Computed values

## WS2, 2D form
MS2 results
ionization potential: 5.8 eV

## HfZrN2Cl2, In substituting for Zr in a sheet, 1 in 4
HSE06@PBE results
remark: doubtful
ionization potential: 7.6 eV

## WMoSe4, 2D form
DFT-PBEsol results
ionization potential: 5.2 eV

## wurtzite BP(10-10) slab, 13.9 Å film
HSEsol results
ionization potential: 5.4 eV

## alpha-YbH2(110) slab, 7.4 Å film
DFT (r2SCAN) results
remark: 4f levels left out
ionization potential: 4.9 eV

## MgSbS3, 2D form
PBE0@PBE results
ionization potential: 7.3 eV

## WZ AlAs(10-10) slab, 10.4 Å film
DFT (LDA) results
ionization potential: 5.4 eV
observed: AlAs (F-43m): ionisation energy 6 eV

## SnPt2S2TeSe3, 2D form
DFT-PBEsol results
remark: doubtful
ionization potential: 5.6 eV

## tetragonal GeS2(110) slab (I-42d), 11.8 Å film
PBEsol+D3(BJ) results
ionization potential: 6.6 eV

## Ag2CO3(001) slab (P2_1/m), 9.8 Å film
DFT (r2SCAN) results
ionization potential: 6.4 eV

## ScCuS2(11-20) slab (P3m1), 3.8 Å film
hybrid DFT (HSE06) results
ionization potential: 6.0 eV

## WSeS (P-3m1), sheet, 3 layers
PBE+D3(BJ) results
remark: doubtful
ionization potential: 4.4 eV